DFT results

1. α-Al2O3 [R-3c], Ca on Al's site next to N on O's site, charge -1, spin 1/2, about C1 symmetry, nucleus: Al with 1 N at 1.86 Å and 5 O at 1.87 to 2.01 Å, 1.86 Å from the atom with the most spin: DD-PBE0 on HSE06 geometries (remark: the isotropic part lacks core polarization) ²⁷Al isotropic hyperfine coupling constant -35.3 MHz, ²⁷Al dipolar hyperfine coupling b (A∥ = a_iso + 2b) 0.75 MHz
2. wurtzite aluminum nitride, Mg–Zn complex (Mg_Al–Zn_Al), charge +1, spin 3/2, about C1 symmetry, nucleus: Al with 4 N at 1.87 to 1.91 Å, 1.91 Å from the atom with the most spin: PBEsol on HSE06 geometries (remark: the ground state is unsure; the isotropic part lacks core polarization) ²⁷Al isotropic hyperfine coupling constant -3.92 MHz, ²⁷Al dipolar hyperfine coupling b (A∥ = a_iso + 2b) 0.32 MHz